Formula	Symmetry	Method	Result	experiment
rhombohedral Li2Ni9Ga6Ge2	R-3m	r2SCAN meta-GGA	ρ 7.34 g/cm3; formation energy with respect to competing phases 33 meV atom⁻¹; cohesive energy E_c 4.01 eV per atom; total DOS at the Fermi energy 0.42 per eV per atom	-
orthorhombic Pt2AuO6	Pnnm	r2SCAN meta-GGA	ρ 11.37 g/cm3; formation energy with respect to competing phases 110 meV atom⁻¹; cohesive energy E_c 3.85 eV per atom	-
Nb2C	P-3m1	DFT (PBEsol)	ρ 7.93 g/cm3; formation energy with respect to competing phases 17 meV atom⁻¹; total DOS at the Fermi energy 0.44 per eV per atom	density = 7.85 g/cm³ (Mo2C type, x-ray)
rhombohedral GeAs2Te4	R-3m	r2SCAN+rVV10	ρ 6.31 g/cm3; formation energy with respect to competing phases 21 meV atom⁻¹; cohesive energy E_c 2.87 eV per atom	density = 6.26 g/cm³ (trigonal, X-ray density)
rhombohedral HfNb2B2N2	R-3m	rev-vdW-DF2	ρ 9.50 g/cm3; formation energy with respect to competing phases 91 meV atom⁻¹; total DOS at the Fermi energy 0.43 per eV per atom	-
tetragonal HfTa4As5	I41	r2SCAN+rVV10	ρ 12.04 g/cm3; formation energy with respect to competing phases 35 meV atom⁻¹; cohesive energy E_c 6.24 eV per atom; total DOS at the Fermi energy 0.37 per eV per atom	-
rhombohedral MgMo6O12	R-3	r2SCAN meta-GGA	ρ 5.82 g/cm3; formation energy with respect to competing phases 121 meV atom⁻¹; cohesive energy E_c 5.71 eV per atom	-
WPd4	I4/m	r2SCAN meta-GGA	ρ 13.67 g/cm3; formation energy with respect to competing phases 25 meV atom⁻¹; cohesive energy E_c 4.94 eV per atom; total DOS at the Fermi energy 0.77 per eV per atom	-
tetragonal CaNd3Te4	I4/mmm	r2SCAN meta-GGA	ρ 6.35 g/cm3; formation energy with respect to competing phases 13 meV atom⁻¹; total DOS at the Fermi energy 0.42 per eV per atom	-
Cu3Ge	P63/mmc	r2SCAN meta-GGA	ρ 8.83 g/cm3; cohesive energy E_c 3.87 eV per atom; total DOS at the Fermi energy 0.254 per eV per atom	-
tetragonal MgIn2I4	P42/mbc	r2SCAN meta-GGA	ρ 4.07 g/cm3; formation energy with respect to competing phases 75 meV atom⁻¹; cohesive energy E_c 2.40 eV per atom	-
tistarite (titanium(III) oxide)	-	r2SCAN meta-GGA	ρ 4.63 g/cm3; formation energy with respect to competing phases -21 meV atom⁻¹; cohesive energy E_c 6.74 eV per atom; total DOS at the Fermi energy 0.22 per eV per atom	density = 4486 kg/m³ (corundum type), cohesive energy = 6.641 eV per atom (heats of formation)
tetragonal lithium oxide	P42/mnm	r2SCAN meta-GGA	ρ 1.77 g/cm3; formation energy with respect to competing phases 73 meV atom⁻¹; cohesive energy E_c 3.91 eV per atom	Li2O (Fm-3m): density = 2.013 g/cm³ (given as specific gravity); Li2O (antifluorite, Fm-3m): cohesive energy = 279.5 kcal/mol
orthorhombic Pt2HgSb	Pbcm	r2SCAN meta-GGA	ρ 14.37 g/cm3; formation energy with respect to competing phases -15 meV atom⁻¹; cohesive energy E_c 3.88 eV per atom; total DOS at the Fermi energy 0.30 per eV per atom	-
tetragonal Sn3Ge	I-42d	r2SCAN meta-GGA	ρ 5.56 g/cm3; formation energy with respect to competing phases 24 meV atom⁻¹; total DOS at the Fermi energy 0.01 per eV per atom	-
monoclinic AuAsTe	C2/c	r2SCAN+rVV10	ρ 8.86 g/cm3; formation energy with respect to competing phases 3 meV atom⁻¹; cohesive energy E_c 3.15 eV per atom	-
orthorhombic Ni2TiTe2	Pmma	r2SCAN meta-GGA	ρ 6.81 g/cm3; formation energy with respect to competing phases 54 meV atom⁻¹; cohesive energy E_c 4.18 eV per atom; total DOS at the Fermi energy 0.53 per eV per atom	-
rhombohedral Sn2SbTe	R-3m	rev-vdW-DF2	ρ 6.64 g/cm3; formation energy with respect to competing phases 37 meV atom⁻¹; total DOS at the Fermi energy 0.64 per eV per atom	-
orthorhombic Y2Cu2O5	Pnma	r2SCAN+U	ρ 5.16 g/cm3; formation energy with respect to competing phases 49 meV atom⁻¹	-
KCdInSb2	Pnma	rev-vdW-DF2	ρ 4.96 g/cm3; formation energy with respect to competing phases 27 meV atom⁻¹; total DOS at the Fermi energy 0.05 per eV per atom	-
hexagonal La3ZnN2	P63/mmc	r2SCAN meta-GGA	ρ 6.39 g/cm3; formation energy with respect to competing phases 100 meV atom⁻¹; cohesive energy E_c 4.85 eV per atom; total DOS at the Fermi energy 0.35 per eV per atom	-
orthorhombic ThTe5	Cmcm	r2SCAN+D4	ρ 6.16 g/cm3; formation energy with respect to competing phases 70 meV atom⁻¹; total DOS at the Fermi energy 0.03 per eV per atom	-
CaBi2	Cmcm	rev-vdW-DF2	ρ 8.29 g/cm3; formation energy with respect to competing phases -28 meV atom⁻¹; total DOS at the Fermi energy 0.33 per eV per atom	-
rhombohedral Ti3N2Cl2	R-3m	r2SCAN meta-GGA	ρ 4.12 g/cm3; formation energy with respect to competing phases 78 meV atom⁻¹; cohesive energy E_c 5.57 eV per atom; total DOS at the Fermi energy 0.36 per eV per atom	-